DFT results

an extra Ba atom in amorphous Al2O3, charge +2, mean over cells' lowest sites | r²SCAN (remark: this method missed its lab check; a learned potential made the glass) | nearest-neighbor distance of Ba: 2.56 Å